[PBE] Pb3 Sr2 (#127), (100)-oriented surface, slab thickness = 16.9 Å: workfunction = 3.08 eV